Calculated properties

Crystal, Symmetry, System, Method, Remark, Result
β-Si3N4(0001) with 6.0 NH2 and 6.0 NH per nm², -, "band of the antisymmetric N-H stretch of weakly hydrogen-bonded NH2 bonded to Si (one mode per cell) at the reacting site after the step N-H* + Ru(EtCp)(dmpd) → N-Ru(EtCp)* + Hdmpd (dmpd = 2,4-dimethylpentadienyl), 1.5 nm² cell", rev-vdW-DF2, not checked against measurements; the product may have lower forms, "infrared intensity (per cell, field normal to the surface) 9.1 km/mol"
a shorted capacitor of polar (Pca21) Hf0.5Zr0.5O2 (001) between Mo(110) electrodes, -, "8 cation planes thick, ordered alloy, bcc Mo strained to fit the film, abrupt single-domain model, polarization counted from cubic fluorite, with Hf in place of all the outermost cations at its top interface, polarized away from the top interface, planes counted from the interface that the polarization points away from", r2SCAN+rVV10, not checked against measurements, density of states at the Fermi level in cation plane 1 0.089 per eV per cation; density of states at the Fermi level in cation plane 2 0.0048 per eV per cation; density of states at the Fermi level in cation plane 3 0.00025 per eV per cation; density of states at the Fermi level in cation plane 4 2e-05 per eV per cation; density of states at the Fermi level in cation plane 5 4.1e-05 per eV per cation; density of states at the Fermi level in cation plane 6 0.00058 per eV per cation
reaction HCOOH* → HCO* + OH* on Ru(0001) precovered with 1.3 hfac per nm², -, "1.59 nm² cell, hfac: hexafluoroacetylacetonate", harmonic transition-state theory on RPBE//rev-vdW-DF2, -, "log10 of the backward rate constant in s⁻¹ (300 °C, per site at unit coverages) 5.4"
Mg 2-atom cluster on dimerized Si(100)-(2×1) carrying a single H on every dimer atom, -, lowest-energy structure lying parallel to the surface, r2SCAN+rVV10, -, shortest Mg-Mg distance within the cluster 3.11 Å; shortest distance to a surface H atom 2.87 Å; net Bader charge on the cluster 1.26 e; net Hirshfeld spin moment on the cluster 0.0 μB; adhesion energy against the free cluster frozen in this shape (positive if bound) 0.84 eV
"aqueous cleavage of the Si-C bond of SiF3-C≡CH (a cluster model of a low-k film, as made or after a plasma) by OH⁻", -, "plus 3 explicit H2O, etchant conc. 1 M, proceeding associatively", LC-ωPBE-D3(BJ)/SMD//B3LYP-D4, this method missed its lab check; the change with temperature is unreliable, "log10 of the Eyring rate per bond in s⁻¹ (80 °C, 1 mol/L of etchant) -1.5"
H_O (one H on an O site) in amorphous In-Ga-Mg oxide with In:Ga:Mg = 1:1:1, -, "q = -1, H–In = 1.72 and 2.25 Å, nearest O at 2.53 Å from H", r2SCAN meta-GGA, a learned potential made the glass; this method's wavenumbers just missed their lab check, highest harmonic wavenumber of H 1764 cm-1; Bader charge of H -0.41 e
gas-phase dissociative ionization e⁻ + YCp2(SH) → YCp2⁺ + SH + 2 e⁻, -, -, PBE0-D3(BJ)//ωB97X-D3(BJ), not checked against measurements, thermochemical threshold energy at 0 K 8.94 eV
diamond (C), -, "substitutional Hg, charge +1, spin 3/2, about Td symmetry, nucleus: Hg with 4 C at 1.94 Å, part of the defect, 1.94 Å from the atom with the most spin", r2SCAN on HSE06 geometries, the isotropic part lacks core polarization, isotropic ¹⁹⁹Hg hyperfine coupling a -1316 MHz; axial ¹⁹⁹Hg hyperfine coupling b (A∥ = a + 2b) 0.00 MHz
the reaction Ru(Me-amd)2(CO)2* → Ru(Me-amd)(CO)2* + Me-amd* on Al-terminated RuAl(100) precovered with 1.9 Me-amd per nm², -, "1.61 nm² cell, Me-amd: N,N'-dimethylacetamidinate", optB88-vdW//rev-vdW-DF2, the same calculation in rev-vdW-DF2 missed its lab check on clean surfaces' barriers; the clean surface was searched harder than the layer; DFT didn't follow the whole path; the clean surface's value is doubtful, "energy of the transition state less that on the clean surface, both relative to the gas -0.28 eV"
thermal atomic layer deposition of NiSi from Ni(CH2CHCH2)2 followed by SiH4 on the mixed Ni/Si-terminated NiSi(111) surface, -, "doses: 10 Pa for 2 s then 100 Pa for 10 s, with 5 s purges", a mean-field microkinetic model on RPBE//rev-vdW-DF2 (worse than guessing on published processes), "this model missed its lab check; growth from the precursor alone may be false; the model has no sink for the precursor's carbon, so any that stays limits growth; no growth of NiSi, with solid C favoured; that may be false, as this functional puts deposition too far uphill", net Ni growth per cycle (300 °C) 0.018 atoms/nm²; net Si growth per cycle (300 °C) 0.046 atoms/nm²
hexagonal Pd2Si, P-62m, diffusion of interstitial Fe, RPBE on r2SCAN geometries, "not checked against measurements; the whole cell distorts, so it may depend on the cell's size", migration barrier (in all three dimensions) 1.85 eV; solution energy at the highest saddle (against bulk Fe) 2.63 eV
tetragonal Ti2N, P4_2/mnm, "Br in an interstitial position, ground-state configuration, Br adjacent to 8 Ti and 4 N", r2SCAN meta-GGA, -, shortest Br-Ti distance 2.34 Å; shortest Br-N distance 2.70 Å; distance of Br from the nearest ideal Ti site 1.93 Å
otherwise H-covered Al0.5Ga0.5N(0001), -, "reaction NH2* + H* → NH3(g) (recombinative desorption) at two neighbouring top atoms (Ga-NH2 and Ga-H), three in four outer atoms covered by H, A = 1.02 nm²", transition-state theory on RPBE//r2SCAN+rVV10, r2SCAN+rVV10 missed its lab check on barriers; one random arrangement of the alloy; the products lie above the transition state; the surface rearranged as it relaxed, "log10 of the rate constant of crossing the barrier in s⁻¹ (from the start of the path, 700 °C) 5.7; log10 of the rate constant of crossing the barrier in s⁻¹ (from the start of the path, 900 °C) 7.1; log10 of the rate constant of crossing the barrier in s⁻¹ (from the start of the path, 1100 °C) 8.1"
hydroxylated (-111) surface of monoclinic HfO2 with 2.3 terminal and 2.3 bridging OH groups per nm², -, "surface Hf atom (bonded to 6 O, and to Cl of the adsorbate; 1.8 Å below the adsorbate-free surface's top heavy atom) beside the adsorbed product of the step O-H* + VOCl3 → O-VOCl2* + HCl, surface coverage 0.76 nm⁻²", r2SCAN ΔSCF on r2SCAN+rVV10 geometries, "its lab check passed, but had no case like this; its calibration, in a metal, may not carry over; the product may have lower forms; less sure for a transition metal in a compound", "core-level Hf 4f7/2 binding energy (from the vacuum level of the adsorbate-free surface, calibrated to one measured line) 21.42 eV"
clean W(110), -, "one impact of a neutral 75 eV Ar atom, normal incidence, impact line 0.87 Å from a top W atom and 0.84 Å from another W atom 2.1 Å below the top, slab at 0 K", PBEsol on r2SCAN geometries, "not checked against measurements; a longer run might end differently; one trajectory, not a mean", "lasting energy change (of the relaxed slab and whatever left it, at rest, over the untouched slab and the free projectile) 3.42 eV"
tetragonal NbP, I4_1md, "freestanding 0.66 nm thick membrane with (112) surface orientation, made, non-symmetric slab, 6 layers of atoms, niobium-terminated upper face decorated with ordered nitrogen adatoms at an areal density of 3.4 nm⁻²", RPBE on rescaled r2SCAN geometries, functionals differ widely on its moments, density of states at the Fermi level (per atom of the conductor) 0.653 states/(eV atom)
"pyridine adsorbed on GaN(0001), with H on three in four of the top Ga atoms", -, "coverage 0.95 per nm², reacted: C5H7N (with H2 from the surface, on Ga)", ωB97M-V//r2SCAN+rVV10, not checked against measurements; the slab has an unscreened polarization field; other products may be lower, reactive adsorption energy from the gas (negative if exothermic) -1.90 eV
α-quartz GeO2, P3_121, "F replacing O complexed with Y replacing Ge, charge +1, spin 1/2, about C1 symmetry, nucleus: O with 1 Ge at 1.80 Å and 1 Y at 2.63 Å, with the most spin", r2SCAN on HSE06 geometries, in a test radical the isotropic part was over 25% off the all-electron value, isotropic ¹⁷O hyperfine coupling a -97.7 MHz; axial ¹⁷O hyperfine coupling b (A∥ = a + 2b) -131 MHz
corundum-type Ga2O3, -, "Zr replacing Ga, charge state +1", PBEsol (partly with r2SCAN force constants) + T-matrix, not checked against measurements; the defect's scattering is probably a little low; a charged defect's resonance can depend on the cell's size, "lowest resonant phonon-scattering frequency (sharp or broad, from the scattering phase shifts) 3.9 THz"
"aqueous Ti(OH)F2-OTi(OH)3 + HF reaction (Ti–O cleavage, TiO2 cluster model)", -, "plus 3 explicit H2O, etchant conc. 1 M, route beginning with attachment of the incoming group to the metal", ωB97M-V/C-PCM//B3LYP-D4, "this method missed its lab check; includes the metal's uptake of water; the metal may hold too few waters; forms with a further bridge, which can be much lower, were left out", "Gibbs energy of the reactant complex relative to the separated reactants (25 °C) -35.6 kJ/mol; Gibbs energy of the first transition state relative to the separated reactants (Ti-F forms and H transfer, 25 °C) -0.4 kJ/mol; Gibbs energy of the intermediate relative to the separated reactants (with the bond whole and a new group other than water on the metal, 25 °C) -81.3 kJ/mol; Gibbs energy of the product complex relative to the separated reactants (25 °C) -44.6 kJ/mol"
amorphous GaZnO_x (Ga/Zn = 2/1), -, "O atom (bonded to 3 Ga and 1 Zn; 2.77 Å from the defect) at an O vacancy (charge +2; the missing O was bonded to 3 Ga and 1 Zn; nearest metals Ga at 2.4 Å, Ga at 2.4 Å, Ga at 2.5 Å, Zn at 2.7 Å and Zn at 3.0 Å)", r2SCAN meta-GGA, "not checked against measurements; a learned potential made the glass; includes a lasting rearrangement of the glass; without the cell's charged background, about 0.2 eV higher per unit of positive charge; with the core hole its sign may differ", initial-state O 1s binding-energy shift (relative to its element's mean in the defect-free film) 0.65 eV; initial-state O 1s binding-energy shift (relative to the same atom without the defect) 0.12 eV
α-cristobalite SiO2(101) terminated by 4.9 non-geminal single silanol groups per nm², -, "reaction O-H* + Ni(iPr-amd)2 → O-Ni(iPr-amd)* + HiPr-amd (first ligand exchange; iPr-amd = N,N'-diisopropylacetamidinato), surface cell area 1.63 nm²", r2SCAN+rVV10, the saddle covers only part of the step, zero-point correction to the activation barrier (from the adsorbed state) -0.08 eV; zero-point correction to the transition-state energy (relative to the separated reactants) -0.04 eV
bare rutile SnO2(110), -, "ordered monolayer of the phosphonic acid C6H2F5O3P (R-PO(OH)2 → RPO3H* + H*, R = pentafluorophenyl, H* on a surface anion)", BEEF-vdW on rev-vdW-DF2 geometries, "not checked against measurements; sensitive to the slab's thickness; a small difference, which magnifies errors; at one density or more, protons moved, so the layer isn't quite the equation's product", "reaction energy per added molecule (on going from 1.86 to 2.33 per nm², negative if favourable) -3.3 eV; reaction energy per added molecule (on going from 2.33 to 3.11 per nm², negative if favourable) -1.6 eV"
interstitial H near the nitrided SiO2/4H-SiC(11-20) interface, -, "0.2 Å into the 4H-SiC from interface 1, bonded to 1 N at charge +1, bonded to 1 Si at charge -1", HISS, one site in one model; the same calculation in HSE06 missed its lab check, effective correlation energy U (charge 0) -2.91 eV
bilayer of GaSe-type Ga2SSe (S-Ga-Ga-Se from the bottom) on PtSe2 in AbC AccA stacking, -, "registry given bottom first, anions in caps, strained to a shared lattice constant a", r2SCAN+rVV10, not checked against measurements, valence band maximum relative to the vacuum above (at 0.21 of the way from Γ to K) -5.500 eV; share of the valence band maximum on layer 1 from the bottom 73 %; share of the valence band maximum on layer 2 from the bottom 27 %; conduction band minimum relative to the vacuum above (at 0.48 of the way from Γ to M) -3.991 eV; share of the conduction band minimum on layer 1 from the bottom 96 %; share of the conduction band minimum on layer 2 from the bottom 4 %
hexagonal MoC, P-6m2, "vacancy-assisted Au migration, at a Mo lattice site with a paired Mo vacancy, rich limits bounded by the pure elements or by spontaneously forming vacancies, no competing compounds included", r2SCAN meta-GGA, this method missed its lab check; diffusion in real samples may be far faster, activation energy of diffusion with equilibrium vacancies (Mo-rich) 8.48 eV; activation energy of diffusion with equilibrium vacancies (C-rich) 8.05 eV
amorphous InZnO_x (In/Zn = 1/1), -, "O atom (bonded to 2 In and 1 Zn; 2.70 Å from the defect) at an O vacancy holding two H (charge 0; as two H on metals; the missing O was bonded to 2 In and 2 Zn; nearest metals Zn at 2.0 Å, In at 2.1 Å, Zn at 2.5 Å, In at 2.7 Å and In at 3.4 Å)", LAK on r2SCAN geometries, such values missed their lab check; a learned potential made the glass; the structure isn't a minimum in HSE06, quadrupole coupling C_Q of ¹⁷O 3.60 MHz
"slab model of the monoclinic ZrO2 (001) surface (P21/c, free-standing, 6 cation layers)", -, "2×1 cell, bare faces, 1 tantalum in place of zirconium and 1 nitrogen in place of oxygen per 54 Å² cell, dopants in the second cation layer", r2SCAN+rVV10, not checked against measurements, solution energy (taking up monoclinic TaON and giving off monoclinic ZrO2) 0.368 eV per Ta; change on doping in the vacuum-level step (face near the dopants minus far face) 0.27 eV
reaction Ir(acac)(CO)2* → Ir(CO)2* + acac* on Ir(211) precovered with 1.6 acac per nm², -, "1.82 nm² cell, acac: acetylacetonate", harmonic transition-state theory on optB88-vdW//rev-vdW-DF2, "the same calculation in rev-vdW-DF2 missed its lab check on clean surfaces' barriers; the layer has a lower arrangement that the search missed; the barrier may be too high, as the path starts above the reactants' lowest state; the layer rearranges into a higher form than its reference, and a lower one may exist; the search may have missed a lower arrangement of the layer; may be too fast, as any rise to the separated fragments isn't counted", "log10 of the reaction probability per collision from the gas (300 °C, if the layer doesn't block it) 0.0"
O on N's site with added H near the interface of Si3N4 on the polar faces of GaN, -, "1.4 Å deep in GaN, interface 1, Ga-face (0001) GaN/Si3N4", HISS, one site in one model; includes a wider rearrangement of the stack; not checked against measurements, binding energy (positive if bound) relative to a free H atom (charge +1 before and after) -0.12 eV
C diffusion along the Σ5 (210)[001] symmetric tilt grain boundary in fcc Ag, -, -, RPBE, the same calculation in r2SCAN missed its lab check, segregation energy from its most stable site in bulk Ag (negative if bound) -0.19 eV
a single Ir adatom at an A step (with a square microfacet) of Os(0001), -, -, transition-state theory on RPBE with r2SCAN+rVV10's prefactor, "the same calculation in r2SCAN+rVV10 missed its lab check on barriers; the prefactor is assumed, and may be tenfold off", rate per path of descending the step by exchange (25 °C) 9.9e-06 s⁻¹; rate per path of descending the step by exchange (100 °C) 0.032 s⁻¹; rate per path of descending the step by exchange (250 °C) 330 s⁻¹; rate per path of descending the step by exchange (400 °C) 55000 s⁻¹